| Crystal | Case | Theory | Remark | Result |
|---|---|---|---|---|
| ZrO₂, polar orthorhombic phase (Pca21) | (001) film with εxx = εyy = +2% in the film plane, monodomain, index 1 for the long axis, index 3 for the polarization direction relative to fluorite | r²SCAN+rVV10 | not checked against measurements | stiffness tensor element c11 258 GPa; stiffness tensor element c22 363 GPa; stiffness tensor element c33 344 GPa; stiffness tensor element c23 107 GPa; stiffness tensor element c13 70 GPa; stiffness tensor element c12 77 GPa |
| Pca2_1 Hf₀.₅Zr₀.₅O₂:(La,Ce) with 6.25% La and 3.12% Ce on the cation sublattice and 1.56% charge-compensating V_O on the O sublattice | fully relaxed (zero stress), one Zr₁₅Hf₁₄La₂CeO₆₃ SQS realization, single ferroelectric domain, Voigt axes 1 ∥ long lattice vector and 3 ∥ P counted from fluorite | DFT-LDA | not checked against measurements | stiffness tensor element c11 371 GPa; stiffness tensor element c22 371 GPa; stiffness tensor element c33 375 GPa; stiffness tensor element c23 135 GPa; stiffness tensor element c13 134 GPa; stiffness tensor element c12 154 GPa |
| ZnO (wurtzite), Be content 8.33% of cation sites | fully relaxed, single Zn₄₄Be₄O₄₈ SQS, single domain | HSE06 hybrid DFT | not checked against measurements | stiffness tensor element c11 222 GPa; stiffness tensor element c12 121 GPa; stiffness tensor element c13 105 GPa; stiffness tensor element c33 230 GPa; stiffness tensor element c44 47 GPa |
| polar orthorhombic (Pca21) HfO2 with Gd on 3.12% of the cation sites, Sc on 3.12% of the cation sites and compensating vacancies on 1.56% of the O sites | stress-free, one quasi-random Hf30GdScO63 cell, single domain, axis 1 the long one and 3 along the polarization as counted from fluorite | DFT-LDA | not checked against measurements | stiffness tensor element c11 409 GPa; stiffness tensor element c22 402 GPa; stiffness tensor element c33 395 GPa; stiffness tensor element c23 139 GPa; stiffness tensor element c13 135 GPa; stiffness tensor element c12 168 GPa |
| ZrO₂:Y (Pca2₁, Y on 12.5% of cation sites, 3.12% of O sites vacant for charge balance), dopants filling adjacent (010) cation planes in turn | fully relaxed Zr₂₈Y₄O₆₂ supercell, single-domain, x_1 along the long axis and x_3 along P, with P referenced to fluorite | DFT (PBEsol) | not checked against measurements; the polar phase is strongly distorted | stiffness tensor element c11 325 GPa; stiffness tensor element c22 378 GPa; stiffness tensor element c33 374 GPa; stiffness tensor element c23 129 GPa; stiffness tensor element c13 104 GPa; stiffness tensor element c12 123 GPa |
| wurtzite GaN with Li on 2.08% of the cation sites and Si on 4.17% of the cation sites | stress-free, one quasi-random Ga45Si2LiN48 cell, single domain | r²SCAN+rVV10 | not checked against measurements | stiffness tensor element c11 360 GPa; stiffness tensor element c12 134 GPa; stiffness tensor element c13 97 GPa; stiffness tensor element c33 397 GPa; stiffness tensor element c44 96 GPa |
| polar orthorhombic (Pca21) ZrO2 with Nd on 6.25% of the cation sites and compensating vacancies on 1.56% of the O sites | stress-free, one quasi-random Zr30Nd2O63 cell, single domain, axis 1 the long one and 3 along the polarization as counted from fluorite | r²SCAN+rVV10 | not checked against measurements | stiffness tensor element c11 347 GPa; stiffness tensor element c22 359 GPa; stiffness tensor element c33 354 GPa; stiffness tensor element c23 119 GPa; stiffness tensor element c13 107 GPa; stiffness tensor element c12 137 GPa |
| wurtzite GaN alloyed with Zn and Mo at 6.25% and 2.08% of the cation sites, respectively | fully relaxed, single Ga₄₄Zn₃MoN₄₈ SQS, single domain | r2SCAN meta-GGA | not checked against measurements | stiffness tensor element c11 345 GPa; stiffness tensor element c12 131 GPa; stiffness tensor element c13 94 GPa; stiffness tensor element c33 369 GPa; stiffness tensor element c44 91 GPa |